Computed values

AlAg<sub>2</sub>BS<sub>4</sub> [I-4]; DFT-PBEsol; volume: 18 Å³/atom
PbNiRhCd [F-43m]; DFT-r2SCAN; volume: 17 Å³/atom
Ba2GeAl [R3m]; DFT-PBEsol; volume: 37 Å³/atom
Al<sub>3</sub>Nb<sub>2</sub> [P4/m]; DFT-PBEsol; phonon-limited resistivity at 300 K: 30 μΩ cm
Pb<sub>2</sub>Na<sub>2</sub>S<sub>3</sub> [C2/m], -0.75% [001] uniaxial strain; DFT-r2SCAN; lattice constant a: 14.04 Å; lattice constant b: 4.311 Å; lattice constant c: 7.040 Å; density: 4.613 g/cm³; mean distance to the nearest neighbour: 2.681 Å; shortest distance from S to its first shell of neighbours: 2.666 Å
BiSeO [I4/mmm]; DFT-r2SCAN; lowest optical phonon at the zone centre (negative if imaginary): 50.70 cm⁻¹
Ca2PdCuP2 [P-6m2]; DFT-HSE06; density of states within about 0.2 eV of the Fermi level: 0.163 states/eV per atom
Al<sub>2</sub>GaAs<sub>3</sub> [Imm2], under 1 GPa; DFT-HSE06; computed smallest direct gap: 2.424 eV
InZnAgPd [F-43m]; DFT-r2SCAN; volume: 17 Å³/atom
Y3Sc2Al2N7 [I4/mmm]; SevenNet-l3i5 (machine-learned potential); lowest optical phonon at the zone centre (negative if imaginary): -304.9 cm⁻¹
TaNb5Ru2 [I4/mmm]; MS-PBEl; volume: 17 Å³/atom
BAl<sub>3</sub>P<sub>3</sub>As [Pmm2]; DFT (LDA); mean electron effective mass: 0.39 m_e
Zn4SSeTe2 [I-42m]; DFT-r2SCAN; volume: 25 Å³/atom
Hg<sub>2</sub>Cd<sub>3</sub>S<sub>4</sub>Se [R3m]; DFT-r2SCAN; formation energy: -0.6 eV/atom
SnGeSi4 [I-4m2]; DFT-PBEsol; bulk modulus: 78 GPa
GaGeP [P3m1]; DFT-HSE06 (remark: without LO-TO splitting); highest zone-center phonon frequency: 384 cm-1